Simulation summary

We ran r2SCAN on polar orthorhombic (Pca21) Hf0.5Zr0.5O2 with Al on 12.5% of the cation sites and F on 6.25% of the anion sites (stress-free, one quasi-random Hf14Zr14Al4O60F4 cell) (remark: a more distorted form of the stress-free polar phase is lower) and found that its average clamped static dielectric constant is 25.7, its static dielectric tensor component ε_11 at fixed strain, with 1 along the long axis a is 19.6, its clamped static relative permittivity along b is 25.5 and its static k value along the polar c axis at fixed strain is 32.0. We ran LDA on lanthanum-doped HfO2 in the polar Pca2_1 phase, La on 18.8% of cation sites with compensating V_O on 4.69% of O sites (no applied stress, one SQS realization with cell contents Hf26La6O61) (remark: the polar phase is strongly distorted) and found that its average clamped static dielectric constant is 23.0, its static dielectric tensor component ε_11 at fixed strain, with 1 along the long axis a is 22.2, its clamped static relative permittivity along b is 22.8 and its static k value along the polar c axis at fixed strain is 24.0. When Mg-doped m-Hf0.5Zr0.5O2 (P21/c), 6.25 cat% Mg, with 3.12% compensating O vacancies (on a (001) polar-phase template at +2% epitaxial strain, in its own energetically favored orientation, one Hf15Zr15Mg2O62 quasirandom configuration) is calculated with r2SCAN+rVV10 (remark: not checked against measurements), the average clamped static dielectric constant is 17.7, the static out-of-plane κ at fixed strain, long and twofold axes in the film plane is 19.3, the mean high-frequency relative permittivity is 4.58, the smallest eigenvalue of the static ε_r tensor at zero strain change is 15.5, the median principal value of the static relative permittivity tensor, constant strain is 18.3 and the largest principal static dielectric constant at fixed strain is 19.3. When polar orthorhombic (Pca21) HfO2 with La on 6.25% of the cation sites and compensating vacancies on 1.56% of the O sites (stress-free, one quasi-random Hf30La2O63 cell) is calculated with PBEsol, the average clamped static dielectric constant is 23.3, the static dielectric tensor component ε_11 at fixed strain, with 1 along the long axis a is 20.9, the clamped static relative permittivity along b is 25.0 and the static k value along the polar c axis at fixed strain is 24.0. We ran LDA on rutile-phase TiO2 (P21/c film in (101) orientation, in-plane lattice locked to IrO2, ideal rutile coordinate system, one domain, fixed cell at 0 K) (remark: the same calculation in r2SCAN+rVV10 missed its lab check; functionals disagree over twofold along one direction; undoped rutile TiO2 comes out much too soft) and found that its mean zero-frequency dielectric permittivity ε(0) is 200, its total (electronic + ionic) out-of-plane dielectric constant is 262, its total (electronic + ionic) dielectric constant along a is 208, its ε_b(0) is 133 and its static dielectric constant along c is 260. When nickel-doped Hf0.5Zr0.5O2 in the polar Pca2_1 phase, Ni on 9.38% of cation sites with compensating V_O on 4.69% of O sites (no applied stress, one SQS realization with cell contents Zr15Hf14Ni3O61) is calculated with PBEsol (remark: the gap is narrow, which makes responses unsure), the average clamped static dielectric constant is 23.9, the static dielectric tensor component ε_11 at fixed strain, with 1 along the long axis a is 20.6, the clamped static relative permittivity along b is 25.3 and the static k value along the polar c axis at fixed strain is 25.8. When monoclinic (P21/c) Hf0.5Zr0.5O2 with Si on 6.25% of the cation sites (clamped to the polar phase's (111) plane at +3% biaxial strain, in its own lowest orientation, one quasi-random Hf15Zr15Si2O64 cell) is calculated with LDA (remark: not checked against measurements), the average clamped static dielectric constant is 19.6, the out-of-plane static dielectric constant (constant strain, long axis ~55° and twofold axis ~55° from the film normal, normal inside the obtuse angle) is 19.6, the mean high-frequency relative permittivity is 5.17, the smallest eigenvalue of the static ε_r tensor at zero strain change is 16.0, the median principal value of the static relative permittivity tensor, constant strain is 20.7 and the largest principal static dielectric constant at fixed strain is 22.2. When a rutile TiO2 supercell (12 formula units) containing 1 oxygen vacancy and 1 Ca substituting for Ti (lowest arrangement found, stress-free, space group Pm, the ideal rutile cell's axes a ≤ b, single domain at 0 K and fixed strain) is calculated with r2SCAN+rVV10 with PBEsol's Born charges and ε∞ (remark: this method missed its lab check; the rutile cell is partly reconstructed; the rutile cell can't hold a distortion that may lower it; a very soft mode makes the permittivity uncertain along one axis; functionals disagree on whether it's polar; the cell is polar, so this may be a frozen ferroelectric's response; undoped rutile TiO2 comes out much too soft), the mean zero-frequency dielectric permittivity ε(0) is 215, the total (electronic + ionic) dielectric constant along a is 112, the ε_b(0) is 112 and the static dielectric constant along c is 422.